Computed values

## rubidium phosphate (space group Pnma)
r²SCAN results
highest phonon frequency: 1053 cm-1
highest longitudinal phonon frequency at gamma: 1053 cm-1
mean phonon frequency: 332 cm-1
Debye temperature of the mean phonon frequency: 638 K
widest phonon gap: 340 cm-1
zero point energy: 61.8 meV/atom

## orthorhombic K₂Te₂Zn (space group Ibam)
r²SCAN+rVV10 and r²SCAN results
strongest infrared line: 146 cm-1
strongest infrared line's intensity: 196 km/mol
total infrared intensity: 553 km/mol
highest polar longitudinal frequency: 185 cm-1